Simulation summary

We ran r²SCAN+rVV10 on the band of the Si-N stretch of N bonded to two C and two Si (mixed with the N-C stretch of CH2 bonded to C and N; one mode per cell) at the reacting site after the step Hf(NEtMe)4 → Hf(NEtMe)3* + NEtMe* on bare α-quartz SiO2(0001), closed by siloxane bridges (1.4 nm² cell) (remark: the product may have lower forms; less sure, as it couples to atoms that were held) and found that its band composition (share of the assigned motion) is 18 %. When the band of the antisymmetric deformation of CH3 bonded to N (4 modes per cell) at the reacting site after the step N-H* + SiMe3(NMe2) → N-SiMe2(NMe2)* + CH4 on (0001) face of beta-Si₃N₄ carrying 6.0 NH₂ sites and 6.0 NH sites per nm² (1.5 nm² cell) is calculated with r²SCAN+rVV10 (remark: the product may have lower forms), the band composition (share of the assigned motion) is 77 %. When the band of the skeletal bend at Mo bonded to five C and O (mixed with the skeletal bend at C bonded to Mo and O; skeletal bend at O bonded to C and Hf; the 2nd highest in wavenumber of 3 such; 2 modes per cell) at the reacting site after the step Mo(CO)6 → Mo(CO)5* + CO on hydroxylated monoclinic HfO2(-111), with 2.3 terminal OH and 2.3 bridging OH per nm² (1.3 nm² cell) is calculated with r²SCAN+rVV10 (remark: the product may have lower forms), the band composition (share of the assigned motion) is 47 %. We ran r²SCAN+rVV10 on the band of the rock of CH3 bonded to N (mixed with the umbrella of CH3 bonded to Si; the highest in wavenumber of 4 such; one mode per cell) at the reacting site after the step SiMe3(NMe2) → SiMe3* + NMe2* on bare AlN(10-10) (0.9 nm² cell) (remark: the product may have lower forms) and found that its band composition (share of the assigned motion) is 45 %. We ran r²SCAN+rVV10 on the band of the twist of SiH2 bonded to C and Ge (mixed with the rock of CH3 bonded to Si; one mode per cell) at the reacting site after the step SiH3CH3(g) → SiH2CH3* + H* (at the two atoms of one dimer (bare Si and bare Ge)) on bare Si(001) slab with the (2×1) reconstruction (2.4 nm² cell) (remark: the product may have lower forms) and found that its band composition (share of the assigned motion) is 71 %. We ran r²SCAN+rVV10 on the band of the rock of SiH2 bonded to Ge and Si (mixed with the rock of SiH3 bonded to Si; one mode per cell) at the reacting site after the step Si2H6(g) → Si2H5* + H* (at two bonded surface atoms (bare Ge and bare Ge)) on H/Ge(110) (H-capped everywhere but the reacting site) (1.4 nm² cell) (remark: the product may have lower forms; less sure, as it couples to atoms that were held) and found that its band composition (share of the assigned motion) is 68 %. We ran r²SCAN+rVV10 on the band of the bend of OH bonded to two Al and Hf (the 2nd highest in wavenumber of 3 such; one mode per cell) at the reacting site after the step O-H* + Hf(MeCp)2Me(OMe) → O-Hf(MeCp)2(OMe)* + CH4 on hydroxylated α-Al2O3(0001), with 15.3 bridging OH per nm² (1.4 nm² cell) (remark: the product may have lower forms) and found that its band composition (share of the assigned motion) is 67 %.